Calculated properties

Q: What does EAM (force field) give for hcp Ru (P63/mmc) (+2.25% shear strain between [0001] and [1-100])?
A: The energy relative to the unstrained structure is 4.268 meV per atom and the shearing stress is 4.497 GPa.

Q: What does PBE+D3(BJ) give for In4PAsSb2 (I-4) (+1.5% biaxial strain in the (001) plane)?
A: The energy relative to the unstrained structure is 2.745 meV per atom and the average of the two in-plane principal stresses (tension taken as positive) is 0.919 GPa.

Task: estimate the SevenNet-l3i5 (machine-learned potential) result for Hf2CN (#166) (+1.5% uniaxial deformation along [0001], cell otherwise fixed).
Answer: energy relative to the unstrained structure 3.370 meV per atom and uniaxial stress (+ tensile, − compressive) 5.869 GPa

Q: What does PET-OMAD-S (machine-learned potential) give for Mo2Ti2Si3Ge (#6) (-1% isotropic strain within the (001) plane)?
A: The energy relative to the unstrained structure is 0.890 meV per atom and the average of the two in-plane principal stresses (tension taken as positive) is -0.988 GPa.

Task: estimate the RPBE result for BeGeP2 (#122) (under uniaxial strain of +1.5% in the [001] direction).
Answer: energy relative to the unstrained structure 1.526 meV per atom and uniaxial stress (+ tensile, − compressive) 1.874 GPa

Task: estimate the WC result for MgZnO2 (#123) (+3% biaxial strain in (001), no Poisson relaxation).
Answer: energy relative to the unstrained structure 17.98 meV per atom and average of the two in-plane principal stresses (tension taken as positive) 9.504 GPa

Task: estimate the DFT-PBEsol result for CdHgSTe (#156) (+1% isotropic strain within the (0001) plane).
Answer: energy relative to the unstrained structure 1.247 meV per atom and average of the two in-plane principal stresses (tension taken as positive) 0.749 GPa

Task: estimate the DFT-PBEsol result for Mo2GaC MAX phase (#194) (+1.2% isotropic strain within the (0001) plane) (remark: doubtful).
Answer: energy relative to the unstrained structure 1.936 meV per atom

Task: estimate the MACE-MPA-0 (machine-learned potential) result for rock salt LaN (#225) (+1% isotropic strain within the (001) plane).
Answer: energy relative to the unstrained structure 2.241 meV per atom and average of the two in-plane principal stresses (tension taken as positive) 1.871 GPa

Task: estimate the MEAM (force field) result for MnFe2Ni9 (#123) (+1.6% biaxial strain in (001), no Poisson relaxation).
Answer: energy relative to the unstrained structure 6.949 meV per atom and average of the two in-plane principal stresses (tension taken as positive) 5.943 GPa

Q: What does SevenNet-l3i5 (machine-learned potential) give for orthorhombic PbCl2 (+1.6% uniaxial deformation along [100], cell otherwise fixed)?
A: The energy relative to the unstrained structure is 0.602 meV per atom and the uniaxial stress (+ tensile, − compressive) is 0.419 GPa.

Task: estimate the MEAM (force field) result for MnFeNi6 (#123) (under uniaxial strain of +3.6% in the [001] direction).
Answer: energy relative to the unstrained structure 6.290 meV per atom and uniaxial stress (+ tensile, − compressive) 5.061 GPa

Q: What does DFT-PBE give for In4As3P (P-43m) (+2.4% biaxial strain in the (001) plane, other dimensions held)?
A: The energy relative to the unstrained structure is 10.84 meV per atom and the average of the two in-plane principal stresses (tension taken as positive) is 2.411 GPa.

Q: What does CHGNet 0.3.0 (machine-learned potential) give for Ru7Rh3 (#187) ([1-100]–[0001] shear strain: +3%)?
A: The energy relative to the unstrained structure is 1.455 meV per atom and the shearing stress is 1.100 GPa.

Q: What does DFT-PBE give for rutile GeO2 (P42/mnm) (-2% biaxial strain in the (001) plane)?
A: The energy relative to the unstrained structure is 8.608 meV per atom and the average of the two in-plane principal stresses (tension taken as positive) is -6.977 GPa.

Q: What does DFT-PBE give for TiPtSiGe (#31) (under uniaxial strain of +2% in the [100] direction)?
A: The energy relative to the unstrained structure is 2.144 meV per atom and the uniaxial stress (+ tensile, − compressive) is 2.212 GPa.

Q: What does PET-OMat-S (machine-learned potential) give for Bi-IV (#64) (+0.5% isotropic strain within the (001) plane)?
A: The energy relative to the unstrained structure is 0.268 meV per atom and the average of the two in-plane principal stresses (tension taken as positive) is 0.260 GPa.

Q: What does DFT-PBEsol give for gray antimony (Sb) (-1.5% isotropic strain within the (10-10) plane)?
A: The energy relative to the unstrained structure is 2.738 meV per atom and the average of the two in-plane principal stresses (tension taken as positive) is -1.052 GPa.

Q: What does PET-OMat-S (machine-learned potential) give for Mg2ZnO3 (P-3m1) (-2% biaxial strain in the (0001) plane)?
A: The energy relative to the unstrained structure is 8.935 meV per atom and the average of the two in-plane principal stresses (tension taken as positive) is -7.544 GPa.

Task: estimate the PET-OMAD-S (machine-learned potential) result for AlTaO4 (#65) (+2% isotropic strain within the (100) plane).
Answer: energy relative to the unstrained structure 14.38 meV per atom and average of the two in-plane principal stresses (tension taken as positive) 10.65 GPa

Q: What does DFT-PBEsol give for Ga6P2AsSb3 (#156) ([0001]–[11-20] shear strain: +3%)?
A: The energy relative to the unstrained structure is 2.243 meV per atom and the shearing stress is 0.975 GPa.

Task: estimate the RPBE result for inverse perovskite Ba3PbO (Pm-3m) (-0.8% biaxial strain in the (001) plane).
Answer: energy relative to the unstrained structure 0.885 meV per atom and average of the two in-plane principal stresses (tension taken as positive) -0.520 GPa

Task: estimate the Stillinger-Weber (force field) result for Zn2SSe (#156) (under uniaxial strain of +0.5% in the [0001] direction).
Answer: energy relative to the unstrained structure 0.161 meV per atom and uniaxial stress (+ tensile, − compressive) 0.469 GPa

Task: estimate the DFT (r2SCAN) result for MgZn3O4 (P3m1) (-0.5% biaxial strain in the (0001) plane).
Answer: energy relative to the unstrained structure 0.355 meV per atom and average of the two in-plane principal stresses (tension taken as positive) -0.975 GPa

Task: estimate the DFT-PBE result for half-Heusler TiNiSn (F-43m) (+2.25% biaxial strain in the (001) plane).
Answer: energy relative to the unstrained structure 12.26 meV per atom and average of the two in-plane principal stresses (tension taken as positive) 5.001 GPa

Task: estimate the MACE-MPA-0 (machine-learned potential) result for Sr2TiSnO6 (#87) (+2.4% biaxial strain in (001), no Poisson relaxation).
Answer: energy relative to the unstrained structure 14.83 meV per atom and average of the two in-plane principal stresses (tension taken as positive) 7.233 GPa

Q: What does PET-OMAD-S (machine-learned potential) give for Ag2Cu3InSn2 (#6) (+1% isotropic strain within the (100) plane)?
A: The energy relative to the unstrained structure is 0.994 meV per atom and the average of the two in-plane principal stresses (tension taken as positive) is 0.818 GPa.

Task: estimate the EAM (force field) result for Cu (-1.5% isotropic strain within the (110) plane).
Answer: energy relative to the unstrained structure 4.357 meV per atom and average of the two in-plane principal stresses (tension taken as positive) -3.918 GPa

Task: estimate the SevenNet-0 (machine-learned potential) result for an isolated sheet of ZrPtS4 (uniaxially strained in-plane by -2%, normal to a shortest lattice vector).
Answer: energy relative to the unstrained structure 1.507 meV per atom and in-plane uniaxial stress (+ tensile, − compressive) -0.666 N/m

Q: What does DFT-PBEsol give for GeSiO4 (#65) (under uniaxial strain of +1.2% in the [001] direction)?
A: The energy relative to the unstrained structure is 1.815 meV per atom and the uniaxial stress (+ tensile, − compressive) is 5.772 GPa.

Task: estimate the PET-MAD-S 1.6+D3(BJ) (machine-learned potential) result for Bi3SbTe6 (R3m) (-1.5% biaxial strain in the (0001) plane, other dimensions held).
Answer: energy relative to the unstrained structure 3.694 meV per atom and average of the two in-plane principal stresses (tension taken as positive) -1.184 GPa

Task: estimate the PET-OMAD-S (machine-learned potential) result for TaNbW2Mo2 (#38) (under uniaxial strain of -1% in the [010] direction).
Answer: energy relative to the unstrained structure 1.142 meV per atom and uniaxial stress (+ tensile, − compressive) -2.210 GPa